Calculated properties

otherwise H-covered Si(110), reaction SnH4(g) → SnH3* + H* (dissociative adsorption) at two top atoms that face each other across a trough (bare Si and bare Si), 1.25 nm² cell | r²SCAN+rVV10 | length of the new Sn-Si bond in the product: 2.59 Å | length of the new H-Si bond in the product: 1.49 Å